First-principles data

## BCl3 adsorbed on α-cristobalite SiO2(101) with 4.9 NH2 per nm², coverage 0.61 per nm², intact
r2SCAN+rVV10 results
remark: the surface is metastable, as it has a lower form
adsorbate net charge from Bader analysis: -0.09 e
vacuum level shift ΔE_vac due to adsorption: 1.30 eV